First-principles data

Compound & Symmetry & System & Method & Remark & Result \\
\hline
tetragonal BaAg₂GaGe & P4/nmm & - & PBEsol+D3(BJ) & doubtful & electronic DOS in a window of about ±0.2 eV centered on the Fermi energy 0.510 states/eV per atom \\
monoclinic PdAu₂Zn₆ & C2/m & (100) surface, t_film = 16.7 Å & DFT-PBEsol & - & electron work function 4.4 eV \\
CaY3 & - & (0001) film, about 11 Å thick ({0001} on the underlying hexagonal axes) & DFT (LDA) & - & electronic DOS in a window of about ±0.2 eV centered on the Fermi energy 2.570 states/eV per atom \\
monoclinic Al₄Zr₂C₅ & C2/m & lead replacing aluminum (site 1 of 2), 1/12 substitution & SG4 & - & ΔE_sub 3.6 eV \\
tetragonal V₂Ir₃Zn & P4/mmm & gold replacing zinc, 1/4 substitution & DFT (LDA) & - & electronic DOS in a window of about ±0.4 eV centered on the Fermi energy 0.894 states/eV per atom \\
KTaN2 & I-42d & neutral K vacancy, 32-atom cell & RS-DDH & - & calculated HOMO-LUMO gap 0.000 eV \\
monoclinic MgZr₃Ni₈ & Cm & - & r2SCAN+rVV10 & - & electronic DOS in a window of about ±0.4 eV centered on the Fermi energy 0.730 states/eV per atom \\
tetragonal MnPt₁₄Pd & P4/mmm & neutral vacancy on the platinum sublattice (site 2 of 5), supercell size: 32 atoms & DFT-HSE06 & - & electronic DOS in a window of about ±0.4 eV centered on the Fermi energy 0.680 states/eV per atom; near-EF spin polarization -19.62 %; maximum site-projected spin moment 4.361 Bohr magnetons \\
rhombohedral Hf₃N & R3̄c & zirconium replacing hafnium, 1/24 substitution & DFT (LDA) & doubtful: it includes the strain energy of another functional's geometry & ΔE_sub 0.0 eV \\
monoclinic Y₅Ir₂ & C2/c & - & DFT-r2SCAN & - & V/N 26 Å3/atom \\
orthorhombic CaMoO₃ & Pnma & antimony replacing calcium, with 25% antimony & DFT-r2SCAN & - & electronic DOS in a window of about ±0.4 eV centered on the Fermi energy 0.473 states/eV per atom \\
Nb2MoSi2 & P4/mbm & neutral C interstitial, 30-atom cell, from the pure elements & DFT-PBEsol & - & energy of formation 0.5 eV \\
tetragonal TiTaMoAl & P4mm & (110) surface, t_film = 9.2 Å & DFT-r2SCAN & - & electron work function 4.9 eV \\
tetragonal Cd₃SeTe₂ & P4̄m2 & sulfur replacing tellurium (site 2 of 3), 1/8 substitution & r2SCAN+rVV10+SOC & doubtful: it includes the strain energy of another functional's geometry & ΔE_sub -0.6 eV \\
tetragonal Ti₄Mo₃Al₉ & P4/mmm & - & DFT-r2SCAN & - & a-axis lattice constant 5.526 Å; lattice parameter c 8.113 Å \\
orthorhombic VAl₄O₇ & Cmcm & neutral vacancy on the aluminum sublattice (site 2 of 2), 48-atom cell, μi = μi(pure element) & DFT-HSE06 & doubtful: it includes the strain energy of another functional's geometry & energy of formation 4.8 eV \\
monoclinic PtSbAs & P2₁/c & (001) surface, t_film = 9.4 Å & TM & - & electron work function 4.8 eV \\
trigonal Y₃IrAg₂ & P3̄m1 & (101̄0) surface, t_film = 4.3 Å & vdW-DF-C09 & - & electron work function 2.6 eV \\
tetragonal Ti₃WIr₂ & P4/mmm & - & DFT-HSE06 & - & calculated energy band gap 0.0 eV \\
monoclinic IrAlO₄ & P2₁/c & - & revTPSS & - & electronic DOS in a window of about ±0.4 eV centered on the Fermi energy 0.356 states/eV per atom \\
monoclinic Pd₄Pt₄Si & Cm & - & DFT-r2SCAN & - & average distance from Pd to its 12 nearest neighbors 2.761 Å; average distance from Pt to its 12 nearest neighbors 2.757 Å \\
rhombohedral RbNbCl₆ & R3̄m & - & DFT-r2SCAN & - & V/N 29 Å3/atom \\
monoclinic IrSiTe & P2₁/c & (001) surface, t_film = 5.8 Å & WC & doubtful & electron work function 4.9 eV \\
beta-As2Te3 & R-3m & Ir substituting for Te (6-fold site), 1 in 21 & r2SCAN+D3(BJ) & - & a-axis lattice constant 4.015 Å; mean dopant-site bond length (CN = 6) 2.477 Å \\
Ca₃MnGa₃Ge₂ & - & (101̄0)-oriented film, thickness t ≈ 12 Å (ordered-cell indices) & DFT-r2SCAN & - & magnetic moment per atom 0.4 μB/atom \\
A15 Ta₃Au & - & chromium replacing gold, 1/8 substitution & r2SCAN+rVV10 & - & ΔE_sub -0.2 eV \\
tetragonal HfNbAu & P4/nmm & neutral hafnium-on-niobium antisite defect, supercell size: 24 atoms & DFT-PBEsol & - & electronic DOS in a window of about ±0.4 eV centered on the Fermi energy 0.770 states/eV per atom \\
monoclinic Sr₂Ag₂ZrS₅ & C2/m & (010) surface, t_film = 3.9 Å & HISS & - & calculated energy band gap 4.3 eV \\
MgSiO₃ post-perovskite & - & (110) surface, t_film = 10.3 Å & DFT-r2SCAN & - & ionisation energy 6.3 eV \\
cubic PdAl₂ & Fm3̄m & (110) surface, t_film = 14.6 Å & DFT-r2SCAN & - & electron work function 4.5 eV \\
In2GaAlN4 & P-42m & neutral Ga vacancy, 32-atom cell, from the pure elements & DFT-HSE06 & - & energy of formation 7.6 eV \\
AuCu3In & Imma & - & DFT-PBEsol & - & Debye temperature ΘD from the average sound velocity 262.7 K \\